Calculated properties

## rutile SnO2 (P42/mnm), (100) surface, 9.5 Å film
GGA-PBEsol results
CBM depth below vacuum: 6.49 eV
expt.: SnO2 (P42/mnm): electron affinity 4.8 eV

## MgZnO2 (11-20) surface (R-3m), thickness t = 7.6 Å
DFT-LDA results
CBM depth below vacuum: 4.59 eV